formula	space group	theory	Lu 5d partial density of states at the Fermi level per eV per Lu atom	Lu 4f partial density of states at the Fermi level per eV per Lu atom	Ir 5d partial density of states at the Fermi level per eV per Ir atom	H 1s partial density of states at the Fermi level per eV per H atom
LuIrH₃	#63	r²SCAN	0.14	0.001	0.15	0.015